First-principles data

When TiNb7Al4C4 in P3m1, #156 is calculated with hybrid DFT (HSE06), the bulk modulus B is 178 GPa.
When Rh3Ga2Al2 in R-3m, #166 is calculated with PET-OMat-S (machine-learned potential), the bulk modulus B is 147 GPa.
When V6CoRh in Pm-3, #200 is calculated with hybrid DFT (HSE06), the bulk modulus B is 247 GPa.
When CaInF6 in Fm-3m, #225 is calculated with DFT (PBEsol), the bulk modulus B is 52 GPa.
We ran MACE-MPA-0 (machine-learned potential) on CoIr3In8 in P422, #89 and found that its bulk modulus B is 71 GPa.
We ran DFT (PBEsol) on PtPdNi2Si2 in P4mm, #99 and found that its bulk modulus B is 222 GPa.
We ran MACE-MPA-0 (machine-learned potential) on PdPt3Si8 in C2/m, #12 and found that its bulk modulus B is 166 GPa.
When MnFe2Ga in Immm, #71 is calculated with DFT (PBEsol), the bulk modulus B is 158 GPa.